Simulation summary

Calculations on the (111) Cu3Au-type MnZn3 surface (slab thickness = 8.8 Å) with optB86b-vdW (remark: not the ground state) yield an electron work function of 4.55 eV.

With PBE, we obtain for the (110) tetragonal TiCoNiAl surface in P4mm (slab thickness = 4.2 Å) an avg. NN distance r_NN of 2.419 Å, a vertical distance between the film's topmost and bottommost nuclei of 2.418 Å and a closest atom–atom distance of 2.357 Å.

With PBE, we obtain for orthorhombic VWMoSi6 in Fmm2 an E_f of -0.42 eV/atom.

Calculations on the (100) orthorhombic aluminium monoxycarbide surface in Ima2 (slab thickness = 7.9 Å) with HSE06 yield a valence band maximum below the vacuum level of 5.38 eV.

Calculations on a neutral In vacancy (next to 1 In and 3 Se) in In2SeS in R3m (28-atom cell) with PBE+D3(BJ) yield an average outward displacement of the defect's nearest neighbors of -0.797 Å and a largest atomic shift in the host crystal of 1.233 Å.

Calculations on the (100) surface of GeSi3 in Fmm2 (11.7 Å film, hydrogen-capped) with rSCAN (remark: doubtful: it includes the strain energy of another functional's geometry) yield a γ (relative to bulk and molecular H2) of 0.195 J/m2.

With PBE, we obtain for a Fe-on-Mo substitution (Fe_Mo) in trigonal ordered W0.5Mo0.5SSe in P3m1 (substitution level 1/4) a net spin magnetic moment per cell of 2 μ_B and a largest atomic spin magnetic moment of 1.953 μ_B.

Calculations on monoclinic ordered SnS1.25Te0.5Se0.25 in Cm with PBE yield a bulk elastic modulus of 31 GPa.